{"compound": "fluorite CeO2", "system": "potassium replacing cerium, 1 out of 8", "method": "DFT-r2SCAN", "M_tot per cell [μ_B]": 3.002, "maximum local spin moment [μ_B]": 0.226}
{"compound": "BaPtAl2", "space_group": "Cmcm", "system": "(001) face, 14.6 Å thin film", "method": "DFT-PBEsol", "vacuum work function [eV]": 3.49}
{"compound": "Sb4SeTe5", "space_group": "R3m", "system": "tin replacing antimony (site 2 of 4), 1 out of 16", "method": "MACE-MPA-0+D3(BJ) (machine-learned potential)", "substitutional energy [eV]": -0.44}
{"compound": "TiV2", "system": "thin film exposing the (10-10) face, thickness of about 13 Å, with substitution of the outermost V by Zn", "method": "DFT-r2SCAN", "electronic DOS in a window of about ±0.2 eV centered on the Fermi energy [states/eV per atom]": 1.474}
{"compound": "Sn4S2OSe3Te2", "space_group": "Pm", "method": "r2SCAN+rVV10", "electronic DOS in a window of about ±0.4 eV centered on the Fermi energy [states/eV per atom]": 0.213}
{"compound": "AgCuSnTe3", "space_group": "P21/m", "system": "neutral Cu vacancy, 24-atom cell", "method": "DFT-r2SCAN", "mean radial shift ⟨Δr⟩ of the defect's first neighbours (negative if inward) [Å]": -0.025}
{"compound": "Sc2Ga3AlN6", "space_group": "Cmmm", "system": "(010) face, 6.4 Å thin film", "method": "TM", "remark": "doubtful: the gap is so narrow that the bands may be crossed or inverted", "calculated minimum vertical band gap [eV]": 0.110}
{"compound": "ScBiO3", "space_group": "P2_1/c", "system": "(001) face, 7.5 Å thin film", "method": "DFT-HSE06", "calculated VBM–CBM gap [eV]": 4.43}